First-principles data

According to r2SCAN meta-GGA, tetragonal Bi3ZnTi2 (space group P-4m2) has a magnetization M of 0.00 μB/atom. According to r2SCAN meta-GGA, orthorhombic PdPt2Si (space group Pnma) has a magnetization M of 0.00 μB/atom. At the r2SCAN meta-GGA level, cubic InAc3N (space group Pm-3m) shows a magnetization M of 0.00 μB/atom. At the r2SCAN+rVV10 level, rhombohedral Th5Cs2Sb6 (space group R-3m) shows a magnetization M of 0.00 μB/atom. According to HSE06 hybrid DFT, rhombohedral AlSi2S (space group R-3m) has a magnetization M of 0.00 μB/atom. At the r2SCANh level, triclinic Mo3Li2S4 (space group P1) shows a magnetization M of 0.00 μB/atom. At the r2SCAN meta-GGA level, trigonal Sn4ZnPt5Pd4Sc5 (space group P3m1) shows a magnetization M of 0.00 μB/atom. According to DFT (PBEsol), rhombohedral TaZr2LiC2O2 (space group R-3m) has a magnetization M of 0.00 μB/atom. According to r2SCAN+U+rVV10, CuGa3O5 (space group P-6m2) has a magnetization M of 0.00 μB/atom. At the r2SCAN meta-GGA level, orthorhombic ScBiO4 (space group Cmmm) shows a magnetization M of 0.00 μB/atom. According to r2SCAN meta-GGA, monoclinic Nb3Th2AgO12 (space group C2/c) has a magnetization M of 0.00 μB/atom. At the r2SCAN meta-GGA level, tetragonal MnCuSe2 (space group I-42d) shows a magnetization M of 1.00 μB/atom. At the r2SCAN meta-GGA level, rhombohedral CoCa2Si (space group R3m) shows a magnetization M of 0.00 μB/atom. At the HSE06+D3 level, tetragonal MgCuSrBaO2SeF (space group P4/nmm) shows a magnetization M of 0.00 μB/atom. At the r2SCAN meta-GGA level, Ta6In3C4 (space group R3m) shows a magnetization M of 0.00 μB/atom. At the r2SCAN+rVV10 level, cubic inverse perovskite Ca3SiO shows a magnetization M of 0.00 μB/atom. At the r2SCAN+rVV10 level, orthorhombic Tc2Li3O8F (space group Pnma) shows a magnetization M of 0.00 μB/atom. According to r2SCAN meta-GGA, orthorhombic Al8CON6 (space group Pmn2_1) has a magnetization M of 0.00 μB/atom. According to r2SCAN meta-GGA, PdSi23O48 (space group C2) has a magnetization M of 0.00 μB/atom. At the r2SCAN meta-GGA level, K2Si2O5 (space group I4/m) shows a magnetization M of 0.00 μB/atom. According to r2SCAN meta-GGA, glaserite-type Tl2MoO4 (space group P-3m1) has a magnetization M of 0.00 μB/atom. At the r2SCAN meta-GGA level, β-Li3PO4 (space group Pmn21) shows a magnetization M of 0.00 μB/atom. At the r2SCAN meta-GGA level, rhombohedral AlZr6N (space group R-3) shows a magnetization M of 0.00 μB/atom. According to HSE06 hybrid DFT, corundum-type Ta2Mg4O9 (space group P-3c1) has a magnetization M of 0.00 μB/atom.